Calculated properties

Compound	Space group	System	Method	Remark	Result
HfO2	Pca21	Ti on Hf's site, charge -2, spin 1, about C1 symmetry, nucleus: Hf with 7 O at 2.04 to 2.23 Å, 3.88 Å from the atom with the most spin	DD-PBE0 on HSE06 geometries	the electron may be partly the host's own	net spin within the atom's Voronoi cell 0.004 electrons
a-InGaO (In:Ga = 1:2)	-	In atom (with a share of the trapped electrons; neighbours O at 2.11, 2.13, 2.15, 2.56 and 2.64 Å; nearest metal Ga at 2.71 Å; 1.66 Å from the defect) at an O vacancy (charge 0; the missing O was bonded to 1 In and 2 Ga; nearest metals Ga at 1.6 Å, In at 1.7 Å, Ga at 1.9 Å, Ga at 3.0 Å and Ga at 3.4 Å)	LAK on r2SCAN geometries	such values missed their lab check, which had only other elements; a learned potential made the glass	nuclear quadrupole interaction constant C_Q(¹¹⁵In) 217 MHz; electric field gradient asymmetry parameter 0.81
isolated Au adatom on Rh(111) under 1.5% biaxial tensile strain	-	-	PBEsol	-	shortest distance to an Rh atom at the most stable adsorption site 2.65 Å; adatom height at the lowest-energy site, relative to the outermost atom of the clean surface 2.11 Å; Bader charge in the most favourable adsorption site -0.16 e; magnitude of the Hirshfeld atomic spin population N↑ − N↓ of the adatom at the minimum-energy site 0.00 μB; hcp−fcc hollow-site energy difference 0.059 eV
amorphous In-Ga-Zn oxide (In:Ga:Zn = 1:2:1)	-	O atom (bonded to 1 In and 2 Ga; 3.07 Å from the defect) at interstitial H (charge -1; as H on metal; nearest metals Ga at 1.6 Å, Ga at 1.8 Å, Ga at 2.8 Å, In at 3.0 Å and Ga at 3.2 Å)	r2SCAN	not checked against measurements; a learned potential made the glass; usually not the lowest form at this charge; without the cell's charged background, about 0.2 eV higher per unit of positive charge; with the core hole its sign may differ	O 1s BE shift (initial state only) vs. mean O BE of the defect-free film -0.46 eV; O 1s binding energy shift in the initial-state approximation, relative to the same atom without the defect -0.19 eV
CH3CCHC(CH3)O adsorbed on η2-CuAl(001) terminated by Al and Cu (axes b < c < a)	-	-	rev-vdW-DF2	-	q_ads (Bader) -1.78 e; Δφ on adsorption at 1.23 nm² per adsorbate -0.25 eV; maximum harmonic vibrational wavenumber of the adsorbate 3039 cm⁻¹
single-layer α-In2Se3-structured Ga2S2Se with atomic planes S/Ga/Se/Ga/S from the bottom up	-	in a form with sixfold metals and the middle anion centred (AbCaB), on its own relaxed lattice	r2SCAN+rVV10	not checked against measurements	energy measured from that of the polar configuration 282.59 meV per 5-atom cell
thermal ALD of Mo on Mo(110) from MoO2Cl2, then H2O	-	doses: 10 Pa for 2 s then 100 Pa for 10 s, with 5 s purges	a mean-field microkinetic model on RPBE//rev-vdW-DF2 (worse than guessing on published processes)	this model missed its lab check; saturation is unsure, as dense layers rebuild the surface; no growth of Mo, with solid Mo4O11 favoured; that may be false, as this functional puts deposition too far uphill	net Mo GPC at 200 °C 0.00 atoms/nm²
rhombohedral LaAlO3	R-3c	Ca on La's site next to Ca on La's site, in its lowest form at each charge	DD-r2SCAN	rough, as the host's stress is far from linear; the supercell may bias an open shell's anisotropy; not checked against measurements	P_min (q = -1, E_F at VBM), lowest principal value of the elastic dipole tensor P_ij (P > 0 for expansion) -11.0 eV; second-largest principal value of the elastic dipole tensor P_ij at q = -1 with the Fermi level at the valence band edge (positive sign for expansion) -3.2 eV; elastic dipole tensor, max. principal value (q = -1, E_F at VBM, > 0 for expansion) -0.8 eV
a-GaZnO (Ga:Zn = 1:5)	-	Zn atom (bonded to 3 O and 1 H; to 4 O without the defect; 1.72 Å from the defect) at an O vacancy holding one H (charge +1; as H on metal; the missing O was bonded to 1 Ga and 3 Zn; nearest metals Ga at 1.7 Å, Zn at 2.0 Å, Zn at 2.3 Å, Zn at 2.4 Å and Zn at 3.4 Å)	HSE06 on r2SCAN geometries	such values missed their lab check; a learned potential made the glass	⁶⁷Zn quadrupolar coupling constant C_Q -18.1 MHz
normal Hf-O bond in the near-interface region of HfO2 on GaAs(110)	-	1.8 Å into the amorphous HfO2 from interface 1, the upper (110) face of GaAs against HfO2, total charge 0, reaction: Hf-O + H2 → Hf-H + H-O	HISS + transition-state theory with a kT/h prefactor	one path at one site in one model; the products have a lower arrangement; not checked against measurements	log10(k_rev/s⁻¹) with zero-point energy correction at 125 °C 9.6; log10(k_rev/s⁻¹) with zero-point energy correction at 400 °C 11.2
alpha-Al2O3	R-3c	C on Al's site next to Hf on Al's site, charge +1, spin 1/2, about C3 symmetry	HSE06	this charge is never the stable one	sum of Al atomic spin populations 0.04 electrons; sum of C atomic spin populations 0.68 electrons; sum of Hf atomic spin populations 0.00 electrons; sum of O atomic spin populations 0.28 electrons
C on O's site with added H near the interface of amorphous SiO2 on amorphous InGaZnO4	-	1.7 Å into the amorphous InGaZnO4 from interface 1	HSE06	one site in one model; includes a wider rearrangement of the stack; an unsure charge correction; its depth differs with its charge; the passivant doesn't stay bonded at the defect; a nearby site is lower; a lower state of another sort isn't counted; not checked against measurements	energy gain on capture of a free H atom (positive if bound), Fermi level at the a-InGaZnO4 valence band maximum 5.44 eV; dissociation energy for release of a free H atom, E_F at midgap of a-InGaZnO4 4.13 eV; binding energy of H relative to a free H atom (positive if bound), Fermi level at the CBM of amorphous InGaZnO4 2.82 eV
Cl diffusion along the coincidence interface of Cu(111) with two sheets of 2H-MoS2	-	matched at 19:12 surface cells, rotated by 6.6°, MoS2 strained by -0.2% and -0.2%	rev-vdW-DF2	the same calculation in r2SCAN missed its lab check; an idealized interface	ΔE_sub of Cl relative to the most stable Cl state there 0.04 eV; E(Cl_Cu + V_Cu pair) − E(most stable Cl state there) 0.00 eV
lithium in place of an tungsten atom in amorphous W36Si14N50	-	mean over sites	r2SCAN	not checked against measurements; a learned potential made the glass; only 1 site gave a value; sites were chosen for an easy hop of the host's atom	impurity–vacancy binding energy with a neighboring V_W (positive values mean attraction) -0.30 eV; vacancy-hop activation energy relative to W self-diffusion (migration barrier difference minus binding energy) -1.01 eV
Al3O3N glass	-	one Kr atom, at one cell's lowest site, centred 2.11 Å from the nearest atom of the undisturbed glass, closest contact Kr to O 2.55 Å	r2SCAN on r2SCAN+rVV10 geometries	not checked against measurements; a learned potential made the glass	energy of solution from the gas phase (negative if energetically favourable) 3.18 eV
pentatitanium trisilicide (Ti5Si3)	P6_3/mcm	Mn5Si3-type structure, in tension along [2-1-10], other stresses relaxed	RPBE	-	true stress σ at a tensile strain of 15% 23.0 GPa; true stress σ at a tensile strain of 17.5% 24.7 GPa; true stress σ at a tensile strain of 20% 25.3 GPa; true stress σ at a tensile strain of 20.7% 25.3 GPa; true stress σ at a tensile strain of 21.2% 25.2 GPa; true stress σ at a tensile strain of 21.9% 24.8 GPa